Computed values

[r2SCAN] V2GeC (P63/mmc): ω_log (r2SCAN) = 31.8 meV, λ_L (clean limit, r2SCAN) = 58 nm, clean-limit coherence length (r2SCAN) = 160 nm, superconducting gap variation over the Fermi surface (r2SCAN) = 81 %, twice the first moment of the Eliashberg function α²F(ω) in r2SCAN = 942 meV²
[r2SCAN] Ba2TaO4 (I4/mmm): ω_log (r2SCAN) = 24.0 meV, λ_L (clean limit, r2SCAN) = 68 nm, clean-limit coherence length (r2SCAN) = 2584 nm, twice the first moment of the Eliashberg function α²F(ω) in r2SCAN = 467 meV²
[r2SCAN] HfHg (P4/nmm): ω_log (r2SCAN) = 7.9 meV, λ_L (clean limit, r2SCAN) = 55 nm, clean-limit coherence length (r2SCAN) = 84 nm, superconducting gap variation over the Fermi surface (r2SCAN) = 46 %, twice the first moment of the Eliashberg function α²F(ω) in r2SCAN = 95 meV²
[r2SCAN] TiZn2In (P4/mmm): ω_log (r2SCAN) = 16.9 meV, twice the first moment of the Eliashberg function α²F(ω) in r2SCAN = 81 meV²
[r2SCAN] ThTc2Si2 (I4/mmm): ω_log (r2SCAN) = 12.4 meV, λ_L (clean limit, r2SCAN) = 59 nm, clean-limit coherence length (r2SCAN) = 62 nm, superconducting gap variation over the Fermi surface (r2SCAN) = 71 %, twice the first moment of the Eliashberg function α²F(ω) in r2SCAN = 275 meV²
[r2SCAN] Nb6PdPt (Pm-3): ω_log (r2SCAN) = 14.1 meV, λ_L (clean limit, r2SCAN) = 101 nm, clean-limit coherence length (r2SCAN) = 12 nm, superconducting gap variation over the Fermi surface (r2SCAN) = 35 %, twice the first moment of the Eliashberg function α²F(ω) in r2SCAN = 318 meV²
[r2SCAN] ErCoIn5 (P4/mmm): ω_log (r2SCAN) = 12.3 meV, twice the first moment of the Eliashberg function α²F(ω) in r2SCAN = 43 meV²
[r2SCAN] Ca3Ni7B2 (R-3m): ω_log (r2SCAN) = 23.5 meV, twice the first moment of the Eliashberg function α²F(ω) in r2SCAN = 141 meV²